RuO2 (ruthenium dioxide) (space group P42/mnm, No. 136), He at a vacancy trap on the O sublattice, He next to 3 Ru and 1 O, including the vacancy's formation, He taken from He gas, removed O referred to the pure element by r²SCAN+rVV10 on rescaled r²SCAN geometries (remark: not checked against measurements; run without spin, though r2SCAN would give the crystal moments; it has a very soft mode at the vacancy, so its vibrations are rough) → solution energy with zero-point vibrational energy (ZPVE) evaluated at the r2SCAN level 4.91 eV
bilayer of GaSe-type Ga2SSe (S-Ga-Ga-Se from the bottom) on H-MoTe2 in AbA AccA stacking, sites lettered from the bottom, anions in capitals, strained to a common lattice by HSE06-D3(BJ) on r²SCAN+rVV10 geometries (remark: not checked against measurements; sensitive to the layer spacing, which this method didn't relax) → energy relative to AbA BaaB stacking 121.05 meV per unit cell
amorphous Ga-Zn mixed oxide with a molar Ga-to-Zn ratio of 1:2, hydroxyl's O at interstitial H (charge -1; with two electrons trapped on metals) by HSE06 ΔSCF on r²SCAN geometries (remark: a learned potential made the glass; without the cell's charged background, about 0.2 eV higher per unit of positive charge; some sites may ionize in a larger cell; some sites aren't minima in HSE06; most sites include a lasting rearrangement of the glass; most sites are probably less stable than at charge +1) → O 1s BE shift vs. the defect-free film's O mean (average of 32 sites) 1.02 eV, lowest of 32 site-resolved oxygen 1s binding-energy shifts, with the oxygen mean in the defect-free film taken as zero -0.01 eV, O 1s core-level binding energy shift relative to the O average in the defect-free film (maximum over 32 sites) 2.43 eV, O 1s core-level shift (CLS) averaged over the 3 sites with 2 Ga as bonded neighbours and referenced to the mean O binding energy in the defect-free film 1.30 eV, O 1s core-level shift (CLS) from the mean O 1s binding energy of the defect-free film, averaged over the 5 sites with 1 Ga and 1 Zn nearest neighbours 1.22 eV, O 1s core-level shift (CLS) from the mean O 1s binding energy of the defect-free film, averaged over the 10 sites with 1 Ga and 2 Zn nearest neighbours 1.22 eV
Pt(C2H5)F5 adsorbed on Pt(111) by r²SCAN+rVV10//rev-vdW-DF2 (remark: the same calculation in rev-vdW-DF2 missed its lab check) → formation energy referenced to solid Pt and gas-phase CH4, HF and H2 4.33 eV
reaction Ti(CH3CH(CH3)O)* → TiO* + CH3CHCH3* on N/Ti-terminated TiN(100) by rev-vdW-DF2 (remark: this method missed its lab check) → activation energy (Ea) relative to the adsorbed reactant state 0.87 eV
bare (0001) surface of α-Al2O3, band of the antisymmetric Si-C stretch of CH3 bonded to Si (mixed with the rock of CH3 bonded to Si; skeletal bend at Si bonded to two C, N and O; the higher in wavenumber of 2 such; one mode per cell) at the reacting site after the step SiMe2(NMe2)2 → SiMe2(NMe2)* + NMe2*, 1.4 nm² cell by r²SCAN+rVV10 (remark: not checked against measurements; other bonds also changed, which the equation doesn't show; the product may have lower forms) → per-cell infrared absorption intensity for light polarized normal to the surface 4.3 km/mol
reaction Rh(Me-amd)(CO)2* + O* → Rh(CO)2* + CH3NC(CH3)(O)NCH3* on Rh(111) precovered with 10.2 O per nm², 1.57 nm² cell, Me-amd: N,N'-dimethylacetamidinate by RPBE//rev-vdW-DF2 (remark: the barrier may be too high, as the path starts above the reactants' lowest state; DFT didn't follow the whole path; the clean surface's cell may differ in width; the clean surface's value is doubtful) → transition-state destabilization relative to the clean surface, both energies referenced to the gas (positive = less stable) 5.91 eV
MgZnO2 (Pmc21) with Zr on 3.12% of the Mg sites (6.6×10²⁰ cm⁻³), ordered alloy, periodic array of neutral dopants, at the undoped r2SCAN lattice, no spin-orbit coupling by TASK on r²SCAN geometries (remark: not checked against measurements) → mean energy of the lowest Zr d level in the conduction band above the valence band edge 5.23 eV, lowest Zr d level in the CB, bottom relative to E_VBM 5.13 eV, top of the lowest resonant Zr d band in the CB, measured from the VBM 5.30 eV, occupancy of the lowest Zr d level in the conduction band 0.0 %, Zr contribution to the lowest Zr d level in the conduction band 76 %
elementary step Zn(Me-amd)(C2H5)* → Zn(Me-amd)* + C2H5* on the Co(0001) surface, Me-amd: N,N'-dimethylacetamidinate by rev-vdW-DF2 (remark: an earlier saddle may be higher; a reactant or product has no intact minimum) → Zn–C distance in the transition state, breaking bond 2.96 Å, modulus of the imaginary harmonic frequency of the transition structure on a rigid slab 74 cm^-1, net QTAIM charge on the adsorbate in the transition state -0.79 e
OH-terminated amorphous SiO2 (4.1 OH nm⁻²), band of the bend of OH bonded to Si (mixed with the Si-O stretch of OH bonded to Si; motion of the slab's own bonds; the lower in wavenumber of 2 such; 2 modes per cell) at the reacting site after the step O-H* + O-Ru(C5H5)* → (O)2Ru* + CpH (earlier: RuCp2 binds at O-H and loses Cp as CpH), 1.5 nm² cell by r²SCAN+rVV10 (remark: such values missed their lab check in r2SCAN+rVV10; one small patch, and a learned potential made the glass; the product may have lower forms) → harmonic frequency ω of the band's lowest-frequency mode 860 cm^-1, position of the band's highest-lying mode in the harmonic approximation 870 cm^-1
amorphous In2O3, O atom (bonded to 4 In; 3.90 Å from the defect) at an O vacancy with one H 3.3 Å away (charge -1; as H on metal; the missing O was bonded to 3 In; the metals nearest to the vacant site are In at 1.4 Å, In at 1.9 Å, In at 2.3 Å, In at 3.1 Å and In at 3.8 Å) by r²SCAN (remark: such values missed their lab check; a learned potential made the glass; metals trap two of the electrons, and in HSE06 such forms are almost never as stable as charge +1) → ¹⁷O C_Q 2.66 MHz, asymmetry parameter of the nuclear quadrupole interaction 0.29
TiSi2(C54)(001), rearranged from the bare surface, at 11.5 adsorbed I per nm², reaction 1/2 I2(g) → I(surface), 1.57 nm² cell by rev-vdW-DF2//r²SCAN+rVV10 (remark: not checked against measurements; a rebuilt layer, which a real surface needn't reach) → average ΔE of reaction over the coverage range from zero to the present coverage -1.20 eV, mean differential reaction energy over the coverage step from 7.7 per nm² to this coverage -0.50 eV
tetragonal polymorph of Hf0.25Zr0.75O2 (P42/nmc) with silicon replacing 3.12% of the host cations, stress-free, one quasi-random Zr24Hf7SiO64 cell by r²SCAN+rVV10 (remark: not checked against measurements) → shortest lattice parameter of the pseudocubic cell 5.066 Å, intermediate pseudocubic lattice parameter 5.066 Å, maximum pseudocubic lattice parameter 5.190 Å
diamond-cubic germanium (space group Fd-3m, No. 227), substitutional sulfur atom paired with a substitutional bismuth atom, at the measured lattice, charge 0, spin 1/2, about Cs symmetry, nucleus: S with 3 Ge at 2.31 to 2.67 Å, part of the defect, 2.67 Å from the atom with the most spin by HSE (remark: this charge is never the stable one; sensitive to the k-mesh; the isotropic part lacks core polarization) → isotropic ³³S hyperfine constant 90.0 MHz, ³³S axial hyperfine coupling constant b (where A∥ = a + 2b) 9.86 MHz
reaction Ir(MeCp)(chd)* + O* → Ir(chd)* + cyclo[C(CH3)(O)CHCHCHCH]* on Ir(211), chd: 1,3-cyclohexadiene by harmonic transition-state theory on rev-vdW-DF2 (remark: this method missed its lab check on barriers; an adsorbate's ring lies on the surface, and has nearly left its metal; the saddle is only one stage's, and another may be higher; a much lower path may exist; DFT didn't follow the whole path) → 200 °C forward rate constant per site at unit coverages, log10(k/s⁻¹) -28.1, 300 °C forward rate constant per site at unit coverages, log10(k/s⁻¹) -20.8, 400 °C forward rate constant per site at unit coverages, log10(k/s⁻¹) -15.6
pyridine adsorbed on diamond(111), with one H on each top C atom, coverage 1.14 per nm², intact by r²SCAN+rVV10 → shortest nonbonded distance from C of the adsorbed species to H of the substrate surface 2.91 Å